First-principles data

We ran r²SCAN on the (101) surface of Al1 K2 Li1 P2 in Ibam (KP termination above LiAl, from the bulk band edges) and found that its electron affinity is 1.27 eV.